First-principles data

At the HSE12s level, the niobium manganese germanide Nb$_{2}$Mn$_{3}$Ge (R$\bar{3}$m) shows a density of states within about 0.4 eV of the Fermi level of 0.565 states/eV per atom, a spin polarisation near the Fermi level of 1.29 % and a largest spin moment on one atom of 4.281 μB.
At the HSE06 level, Cd incorporated on the Cu sublattice in lanthanum copper oxide La$_{2}$Cu$_{2}$O$_{5}$ (Pbam) (site fraction 1/8) shows a density of states within about 0.4 eV of the Fermi level of 0.173 states/eV per atom.
According to r2SCAN, Zn incorporated on the Co sublattice (next to 11 Co and 1 Cr) in intermetallic CrCo$_{8}$ (I4/mmm) (site fraction 1/24) (remark: doubtful: the cells may be in different spin or electronic states, so their differences needn't come from the stated change) has a density of states within about 0.4 eV of the Fermi level of 0.854 states/eV per atom, a spin polarisation near the Fermi level of -52.88 %, a net spin moment of the cell of 36.89 μB and a largest spin moment on one atom of 2.964 μB.
At the mBEEF level, vanadium incorporated on the Cr sublattice in chromium silver zinc sulfide Cr$_{4}$AgZnS$_{8}$ (F$\bar{4}$3m) (doped with 25% vanadium) shows a density of states within about 0.4 eV of the Fermi level of 0.322 states/eV per atom, a spin polarisation near the Fermi level of 80.11 %, a net spin moment of the cell of 10.01 μB and a largest spin moment on one atom of 3.035 μB.
According to HSE06, Nb incorporated on the Ti sublattice in intermetallic TiPd$_{2}$Zn (I4/mmm) (site fraction 1/8) (remark: doubtful: the average over energy may be far from the value at the Fermi level itself, and can even change the other way) has a density of states within about 0.4 eV of the Fermi level of 0.394 states/eV per atom.
According to v2-sregTM, the lanthanum copper gold arsenide La$_{2}$Cu$_{3}$AuAs$_{4}$ (P$\bar{4}$m2) (remark: doubtful) has a density of states within about 0.4 eV of the Fermi level of 0.217 states/eV per atom.
According to r2SCAN, Te incorporated on the Se sublattice (site 1 of 2) in Sc$_{3}$SbSe$_{2}$ (C2/c) (site fraction 1/12) has a density of states within about 0.4 eV of the Fermi level of 0.553 states/eV per atom.
According to optB86b-vdW, Ge incorporated on the Ga sublattice in intermetallic Ir$_{2}$Ni$_{5}$Ga (Fmmm) (site fraction 1/4) has a density of states within about 0.4 eV of the Fermi level of 1.353 states/eV per atom.
At the vdW-DF-cx level, Rh3Te8 (R-3) shows a density of states within about 0.4 eV of the Fermi level of 0.361 states/eV per atom.
According to v2-sregTM, Zn incorporated on the Al sublattice (site 1 of 2) in intermetallic TiCoAl (P6$_{3}$/mmc) (site fraction 1/12) (remark: doubtful: the average over energy may be far from the value at the Fermi level itself, and can even change the other way) has a density of states within about 0.4 eV of the Fermi level of 0.409 states/eV per atom.
According to r2SCAN, neutral Mn on the Hf site in ordered Hf$_{0.5}$Ti$_{0.5}$Mn$_{2}$ (F$\bar{4}$3m) (simulation box of 24 atoms) (remark: doubtful: two programs disagree under PBEsol) has a density of states within about 0.4 eV of the Fermi level of 0.810 states/eV per atom, a net spin moment of the cell of 20.97 μB and a largest spin moment on one atom of 3.515 μB.
At the r2SCAN level, Hf substituting for Co in hcp Co (P63/mmc) (1 in 36) shows a density of states within about 0.4 eV of the Fermi level of 0.846 states/eV per atom, a spin polarisation near the Fermi level of -66.59 % and a largest spin moment on one atom of 1.895 μB.
At the optPBE-vdW level, intermetallic PtPdNi$_{6}$ (P4/mmm) shows a density of states within about 0.4 eV of the Fermi level of 1.524 states/eV per atom, a spin polarisation near the Fermi level of -54.34 % and a largest spin moment on one atom of 0.699 μB.
At the GFN1-xTB (tight binding) level, Sb incorporated on the S sublattice (site 7 of 7) in ordered NbWS$_{3.5}$Se$_{0.5}$ (P3m1) (doped with 4.76% antimony) (remark: doubtful: it relaxed to a cell whose proportions differ from the given one's by over 8%) shows a density of states within about 0.4 eV of the Fermi level of 0.631 states/eV per atom.
At the r2SCAN level, Ta incorporated on the Nb sublattice in titanium niobium gallium carbide TiNbGaC (P$\bar{6}$m2) (site fraction 1/8) shows a density of states within about 0.4 eV of the Fermi level of 0.312 states/eV per atom.
At the HSE06 level, Ge incorporated on the Al sublattice (next to 4 Ag and 8 Al) in intermetallic NiAgAl$_{3}$ (I4mm) (site fraction 1/15) shows a density of states within about 0.4 eV of the Fermi level of 0.309 states/eV per atom.